| Formula | Space group | System | experiment | Method | Result |
|---|---|---|---|---|---|
| Pb₃Se₂Te | C2/m | +2% biaxial strain in the (001) plane | - | DFT (PBE) | energy relative to the unstrained cell 5.658 meV/atom; mean in-plane stress, positive in tension 1.402 GPa |
| LaAlO3 | I4/mcm | +2% uniaxial strain along [001] | unstrained LaAlO3 (perovskite, R-3c): band gap = 5.6 eV | RPBE | theoretical smallest direct gap 3.571 eV |